{"compound": "indium phosphide (InP)", "space_group": "#216", "system": "ordered alloy formed by replacing 1 out of every 8 In atoms with C, neutral In7CP8 cell of symmetry F-43m, in shear on (111) along [11-2], other stresses relaxed", "method": "r2SCAN meta-GGA", "true shear stress (at 1.4% shear strain) [GPa]": 0.31, "true shear stress (at 3.5% shear strain) [GPa]": 0.75, "true shear stress (at 7% shear strain) [GPa]": 1.40, "true shear stress (at 10.5% shear strain) [GPa]": 1.93, "true shear stress (at 14% shear strain) [GPa]": 2.36, "true shear stress (at 17.5% shear strain) [GPa]": 2.65}
{"compound": "isolated neutral Fe–Se atom pair", "system": "lowest electronic state found", "method": "scalar-relativistic r2SCAN", "highest occupied orbital energy (0.25 Å apart) [eV]": -4.72, "highest occupied orbital energy (0.3 Å apart) [eV]": -4.94, "highest occupied orbital energy (0.35 Å apart) [eV]": -3.04, "highest occupied orbital energy (0.4 Å apart) [eV]": -2.24, "highest occupied orbital energy (0.45 Å apart) [eV]": -2.76, "highest occupied orbital energy (0.5 Å apart) [eV]": -2.85}
{"compound": "ruthenium aluminide (RuAl)", "space_group": "#221", "system": "(110) face", "method": "r2SCAN+rVV10//rev-vdW-DF2", "remark": "not checked against measurements", "surface energy [J/m2]": 2.73}
{"compound": "low-density a-InGaZnO4 model with ρ = 5.24 g·cm⁻³", "system": "O atom (bonded to 1 In and 2 Ga; 3.85 Å from the defect) at an O vacancy holding one H (charge +1; as H on metal; the missing O was bonded to 2 Ga and 2 Zn; nearest metals Ga at 1.8 Å, Ga at 1.9 Å, Zn at 2.6 Å, Zn at 3.3 Å and Zn at 3.6 Å)", "method": "HSE06 on r2SCAN geometries", "remark": "such values missed their lab check; a learned potential made the glass", "quadrupole coupling C_Q of ¹⁷O [MHz]": 5.31}